Simulation summary

According to PBEsol ΔSCF on r2SCAN+rVV10 geometries, a surface Ni atom (bonded to 4 Si, and to N and Ta of the adsorbate; 0.4 Å above the adsorbate-free surface's top heavy atom) beside reacted Ta(NMe2)5 (split into C8H24N4Ta (on Ni and Si) and C2H6N (on Ni and Si)) on bare NiSi(010), in the setting Pnma, whose b is the shortest axis (coverage 0.44 per nm²) (remark: its lab check passed, but had no case like this; the thin slab distorts; the surface is metastable, as it has a lower form; other products may be lower) has a core-level Ni 2p3/2 binding-energy shift (relative to the substrate's own line) of -0.53 eV. At the r2SCAN ΔSCF on r2SCAN+rVV10 geometries level, a surface Ni atom (bonded to 9 Ni, and to O of the adsorbate; level with the adsorbate-free surface's top heavy atom; one of 3 alike) beside reacted MoO2Cl2 (split into ClMoO2 (on Ni) and Cl (on Ni)) on bare Ni(111) (coverage 1.20 per nm²) (remark: its lab check passed, but had no case like this; other products may be lower; about the mean of a spin-split line) shows a core-level Ni 2p3/2 binding-energy shift (relative to the substrate's own line) of -0.16 eV, an initial-state part of the Ni 2p3/2 shift (relative to the substrate's own line) of -0.24 eV and a final-state (screening) part of the Ni 2p3/2 shift (relative to the substrate's own line) of 0.08 eV.